Calculated properties

| compound | space group | system | method | result |
|---|---|---|---|---|
| Sc2InN3 | Immm | +1.6% biaxial strain in the (010) plane, other dimensions held | HSE06 | theoretical minimum direct band gap 2.821 eV |
| Ta₂CrCu | Fm3̄m | - | r2SCAN | volumetric mass density 13.38 g/cm3; mean nearest-neighbour distance 2.680 Å; cell parameter a 6.189 Å; average of the 8 shortest interatomic distances from the Cu site 2.680 Å |
| AuAs | Cmcm | - | r2SCAN | incompressibility 84 GPa |
| CsNaCdSe₂ | I4̄m2 | - | PET-OMAD-S (machine-learned potential) | cell volume per atom 29.6 A^3/atom |